Calculated properties

With DFT (PBEsol), we obtain for AuCuHg2Si2 (F222) a mass per unit volume of 11.33 g/cm^3, an average nearest-neighbour interatomic distance of 2.677 Å, a lattice parameter a of 5.301 Å, a b-axis length of 8.329 Å, a c lattice constant of 9.529 Å and an average Hg-site bond length (13 nearest neighbors) of 3.022 Å. With DFT (PBE), we obtain for cubic SrTiO3 (Pm-3m) (+1% biaxial strain in the (110) plane) a mass per unit volume of 4.909 g/cm^3, an average nearest-neighbour interatomic distance of 2.137 Å, a shortest Sr–X distance (X in the first shell) of 2.770 Å, a first-shell Sr bond distance (max.) of 2.815 Å and a lattice strain perpendicular to the (110) planes of -0.606 %. In experiments on unstrained SrTiO3 (Pm-3m), the density is 5.12 g/cm³ (293 K). With DFT (PBEsol), we obtain for Zr2Ni2GeSi3 (Pm) a mass per unit volume of 6.314 g/cm^3, an average nearest-neighbour interatomic distance of 2.443 Å, a lattice parameter a of 6.019 Å, a b-axis length of 2.934 Å, a c lattice constant of 6.801 Å and a lattice angle β of the conventional cell of 90.31 degrees. Calculations on In$_{2}$GaN$_{2}$As (#44) with DFT (PBEsol) yield a mass per unit volume of 6.397 g/cm^3, an average nearest-neighbour interatomic distance of 2.107 Å, a lattice parameter a of 3.683 Å, a b-axis length of 10.73 Å, a c lattice constant of 5.286 Å and an average N-site bond length (4 nearest neighbors) of 2.138 Å. Calculations on niobium(IV) telluride (NbTe$_{2}$) (#160) with rev-vdW-DF2 yield a mass per unit volume of 7.276 g/cm^3, an average nearest-neighbour interatomic distance of 2.803 Å, a lattice parameter a of 3.666 Å, a c lattice constant of 20.48 Å and an average Nb-site bond length (6 nearest neighbors) of 2.804 Å. In experiments on NbTe2 (C2/m), the density is 7.6 g/cm³. Calculations on aluminum orthotantalate (AlTaO$_{4}$) (#13) with DFT (PBEsol) yield a mass per unit volume of 7.492 g/cm^3, an average nearest-neighbour interatomic distance of 1.901 Å, a lattice parameter a of 4.528 Å, a b-axis length of 5.454 Å, a c lattice constant of 4.883 Å and a lattice angle β of the conventional cell of 91.40 degrees. When AlTaO4 (alumotantite, Pbcn) is measured, the density is 7.47 g/cm³. Calculations on Mg$_{2}$LiSc$_{3}$In$_{2}$ (#115) with DFT (PBE) yield a mass per unit volume of 3.987 g/cm^3, an average nearest-neighbour interatomic distance of 3.025 Å, a lattice parameter a of 4.962 Å, a c lattice constant of 7.106 Å and an average Sc-site bond length (8 nearest neighbors) of 3.068 Å. With DFT (PBEsol), we obtain for manganese silicide (MnSi) (#221) a mass per unit volume of 6.429 g/cm^3, an average nearest-neighbour interatomic distance of 2.406 Å, a lattice parameter a of 2.778 Å and a d$_{min}$(Mn–any atom) of 2.406 Å. Experiment gives MnSi (cubic, P213) a density of 5.9 g/cm³. With DFT (PBEsol), we obtain for Cs2CuBiBr6 (P4/mmm) a mass per unit volume of 5.026 g/cm^3, an average nearest-neighbour interatomic distance of 2.875 Å, a lattice parameter a of 5.598 Å, a c lattice constant of 10.73 Å and an average Br-site bond length (2 nearest neighbors) of 2.760 Å. Calculations on Hf$_{2}$Zr$_{3}$Se$_{10}$ (#139) with DFT (PBE) yield a mass per unit volume of 6.617 g/cm^3, an average nearest-neighbour interatomic distance of 2.845 Å, a lattice parameter a of 4.655 Å, a c lattice constant of 32.90 Å and an average Se-site bond length (4 nearest neighbors) of 2.850 Å. With DFT (PBEsol), we obtain for BaSc2Si2O8 (P-3) a mass per unit volume of 3.196 g/cm^3, an average nearest-neighbour interatomic distance of 1.764 Å, a lattice parameter a of 5.489 Å, a c lattice constant of 8.192 Å and an average Sc-site bond length (4 nearest neighbors) of 1.968 Å. Calculations on RbOs$_{2}$O$_{6}$ (#227) (+3% uniaxial deformation along [001]) with DFT (PBEsol) yield a mass per unit volume of 7.053 g/cm^3, an average nearest-neighbour interatomic distance of 2.048 Å, a shortest Os–X distance (X in the first shell) of 1.902 Å, a first-shell Os bond distance (max.) of 1.926 Å and an average lateral strain of -0.822 %.